Computed values

reaction Co(tmeda)Cl2* → Co(CH3N(CH2)CH2CH2N(CH3)CH3)Cl2* + H* on Co/Si-terminated CoSi2(110), tmeda: tetramethylethylenediamine
functional: harmonic transition-state theory on r2SCAN+rVV10//rev-vdW-DF2
remark: the same calculation in rev-vdW-DF2 missed its lab check on barriers
log10(k1/s⁻¹), forward step, T = 200 °C: 1.1
log10(k1/s⁻¹), forward step, T = 300 °C: 3.1
log10(k1/s⁻¹), forward step, T = 400 °C: 4.5
300 °C reverse rate constant per site at unit coverages, log10(k/s⁻¹): -2.6
log10 of the reaction probability per incident gas molecule at 300 °C: -1.1

amorphous Ga-Zn-O with Ga:Zn = 1:1, O atom (bonded to 2 Ga and 1 Zn; 3.51 Å from the defect) at interstitial H (charge +1; as a hydroxyl; nearest metals Zn at 2.5 Å, Ga at 2.5 Å, Ga at 2.5 Å, Ga at 2.6 Å and Zn at 2.8 Å)
functional: DFT (r2SCAN)
remark: not checked against measurements; a learned potential made the glass; includes a lasting rearrangement of the glass; without the cell's charged background, about 0.2 eV higher per unit of positive charge; with the core hole its sign may differ
O 1s binding energy shift in the initial-state approximation, relative to the O mean in the pristine film: 0.13 eV
initial-state chemical shift of the O 1s XPS binding energy from the same atom's defect-free value: -0.07 eV

low-density amorphous InGaZnO4 (5.24 g/cm³), O atom (neighbours Ga at 1.87 Å (which has 4 O), Zn at 1.89 Å (3 O), Zn at 2.06 Å (4 O), Zn at 2.12 Å (4 O); 3.26 Å from the defect) at an O vacancy (charge +2; the missing O was bonded to 2 Ga and 2 Zn; nearest metals Zn at 1.8 Å, Zn at 2.5 Å, Ga at 2.5 Å, Ga at 2.6 Å and Zn at 3.5 Å)
functional: r2SCAN with half a core hole
remark: such values missed their lab check; a learned potential made the glass; includes a lasting rearrangement of the glass
O K-edge absorption onset shift relative to the same atom without the defect: -0.08 eV
E_centroid(with defect) − E_centroid(without defect) for the same atom's O K-edge absorption: 0.38 eV

Ru(0001), with a full layer of H in fcc hollows, Si atom (in a molecule with no bond to the surface; bonded to N and 3 C) of intact adsorbed trimethyl(pyrrolidino)silane, coverage 0.99 per nm²
functional: RPBE ΔSCF on r2SCAN+rVV10 geometries
remark: not checked against measurements; the hole is probably overscreened in this small cell
core-level Si 2p3/2 binding-energy shift (relative to Si bonded to N and 3 C in gaseous SiMe3(NC4H8), after adding the adsorbate-free surface's work function): -0.63 eV

bare Rh(111) surface, Pt atom (bonded to 4 C, and to 3 Rh of the surface) of intact adsorbed Pt(MeCp)Me3, adsorbed at a surface density of 1.01 × 10¹⁴ per cm²
functional: r2SCAN ΔSCF on r2SCAN+rVV10 geometries
remark: its lab check passed, but had no case like this; partly dissociated, with a bond stretched by over 18%; its calibration, in a metal, may not carry over; less sure for a transition metal in a compound
binding energy of the Pt 4f7/2 photoemission line (zero at the Fermi level, calibrated using one measured line): 72.54 eV

the reaction Ir(MeCp)(chd)* → Ir(MeCp)* + chd* on Ir(211) precovered with 1.6 (MeCp) per nm², 1.82 nm² cell, chd: 1,3-cyclohexadiene
functional: harmonic transition-state theory on rev-vdW-DF2
remark: this method missed its lab check on clean surfaces' barriers; may be too fast, as any rise to the separated fragments isn't counted
log10(reaction probability per collision from the gas) at 300 °C, site blocking by the layer ignored: 0.0

Hf0.5Zr0.5O2:Sr (6.25 cat%) in the monoclinic P21/c phase with compensating V_O on 3.12% of sites, Hf15Zr15Sr2O62 SQS supercell, one configuration, matched to the polar phase's (001) plane at -2% biaxial strain, own lowest-energy orientation
functional: r2SCAN+rVV10
average AIM (Bader) charge of Zr: 2.67 e

amorphous Ga-Zn-O with Ga:Zn = 5:1, Ga atom (bonded to 4 O at 1.84 to 1.89 Å) (the lower in coupling of 2 such), no defects, quench #7
functional: DFT (r2SCAN)
remark: such values missed their lab check; a learned potential made the glass
⁷¹Ga C_Q: -15.1 MHz
quadrupole asymmetry parameter η: 0.87

reaction AlH3(N(CH3)3)* → AlH2(N(CH3)3)* + H* on Al-terminated Al3Ti(110) precovered with 6.4 I per nm², supercell area of 1.4 nm²
functional: RPBE//rev-vdW-DF2
remark: an adsorbed state may be short-lived; the layer has a lower arrangement that the search missed; the reactant is unbound in this method, so this means little
activation energy (Ea) relative to the adsorbed reactant state: 0.10 eV

amorphous In-Zn-O with In:Zn = 1:5, O atom (bonded to 4 Zn; 2.79 Å from the defect) at interstitial H (charge -1; as H on metal; nearest metals In at 1.8 Å, Zn at 2.7 Å, In at 2.8 Å, Zn at 2.9 Å and Zn at 2.9 Å)
functional: HSE06 on r2SCAN geometries
remark: such values missed their lab check; a learned potential made the glass; usually not the lowest form at this charge; includes a lasting rearrangement of the glass
¹⁷O quadrupole coupling constant (C_Q): -2.24 MHz

gas-phase dissociative ionization e⁻ + Zr(OMe)4(OMe2) → Zr(OMe)3(OMe2)⁺ + OCH3 + 2 e⁻
functional: r2SCAN-D4//ωB97X-D3(BJ)
remark: not checked against measurements
thermodynamic threshold energy at 0 K: 8.89 eV

the gas-phase protolysis SiH2IN(CH3)2 + HI → SiHI2N(CH3)2 + H2
functional: CCSD(T)//ωB97X-D3(BJ)
remark: the same calculation in ωB97M-V missed its lab check on activation energies; its basis overbinds saddles with such heavy atoms, so the barrier is probably too low
enthalpic barrier at 298 K from infinitely separated reactants along the singlet reaction path: 134.1 kJ mol⁻¹

Cu grown on Cu(111) by thermal [Cu(Me-amd)]2/O3 ALD, doses: 10 Pa for 2 s then 100 Pa for 10 s, with 5 s purges, Me-amd: N,N'-dimethylacetamidinate
functional: a mean-field microkinetic model on optB88-vdW//rev-vdW-DF2 (worse than guessing on published processes)
remark: this model missed its lab check; the growth of metal is probably false, as such processes give oxides; the precursor already loosens a ligand as it lands; the model has no sink for the precursor's carbon, so any that stays limits growth; no sign that the precursor is stable; saturation is unsure, as dense layers rebuild the surface
upper temperature limit of the ALD window (scanned from 50 to 400 °C): 150 °C

anatase TiO2 with 1 In for Ti and 1 Ta for Ti in 16 formula units, lowest arrangement found, stress-free, space group Pmm2, the ideal anatase cell's axes a ≤ b
functional: DFT (LDA)
remark: not checked against measurements; functionals disagree on whether it's polar; includes local shifts around the defects
mean polar off-centring of titanium along the a axis: 0.000 Å
mean polar off-centring of titanium along the b axis: 0.000 Å
polar displacement parallel to c averaged over titanium sites: 0.001 Å
ionic polarization calculated from formal charges: 0.3 μC cm⁻²

Si-C bond of SiF3-CH2OH cleaved by water in aqueous solution (a cluster model of an as-made or plasma-treated low-k film), extra explicit H2O: 3, medium: pure water, mechanism: associative
functional: r2SCAN-D4/SMD//B3LYP-D4
remark: this method missed its lab check
Gibbs free energy barrier at 25 °C (largest rise from the reactants or any preceding minimum): 111.7 kJ mol⁻¹
log10 of the Eyring rate constant per bond (s⁻¹) in pure water at 25 °C: -6.8

breaking of the Si-O bond in a cluster model of SiO2, Si(OH)2F-OSi(OH)3, on reaction with HF2⁻ in the aqueous phase, etchant at 1 mol/L, no additional explicit waters, associative path
functional: r2SCAN-D4/SMD//B3LYP-D4
remark: this method missed its lab check; with so few waters the separated reactants lie too high, so the etchant seems too reactive
G_rel of the reactant complex (RC) at 25 °C, with the infinitely separated reactants set to zero: -24.7 kJ mol⁻¹
Gibbs energy of activation Δ‡G for TS1 measured from the isolated reactants (formation of the Si-F bond, 25 °C): -1.6 kJ mol⁻¹
G_rel of the intermediate (adduct, 25 °C, separated reactants as reference): -20.0 kJ mol⁻¹
Gibbs free energy of TS2 (Si–O bond cleavage with H transfer) relative to the separated reactants at 25 °C: 12.6 kJ mol⁻¹
product-complex free energy at 25 °C, referenced to the free reactants: -40.6 kJ mol⁻¹